Formula  Space group  Case  Theory  Ionization potential [eV]  measured
SiO2  Cc  (010) surface, 13.2 Å film  HSE06@PBE  7.9  SiO2 (amorphous): ionisation energy = 9.4 eV